1. interstitial C near the interface of nitrided SiO2 on the polar faces of 4H-SiC, 1.8 Å into the amorphous SiO2 from interface 1, the Si face, (0001), of 4H-SiC against nitrided SiO2, bonded to 1 C + 1 H at charge +2, bonded to 1 C + 2 Si at charge -2: DFT (r2SCAN) (remark: one site in one model; a metastable level in HSE06; its rebonding leaves an atom further out short of a bond; the defect moves or rebonds away from this site; not converged with the cell's size; the same calculation in HSE06 missed its lab check) ε(+2/+1) − E_VBM, 4H-SiC 0.25 eV
2. C at an interstitial site near the interface between (0001)-oriented 4H-SiC and its Al2O3 overlayer, Al2O3/4H-SiC interface 2 (C face, (000-1)), 5.4 Å into the 4H-SiC, bonded to 1 C and 2 Si for q = +2, to 4 Si for q = -2: hybrid DFT (HSE06) (remark: one site in one model; this method missed its lab check) ε(+1/0) − E_VBM, 4H-SiC 1.58 eV, +1/0 transition level below the CBM of 4H-SiC 1.56 eV, E(+1/0) − E_V, with E_V of amorphous Al2O3 4.14 eV, E_CBM(a-Al2O3) − ε(+1/0) 1.30 eV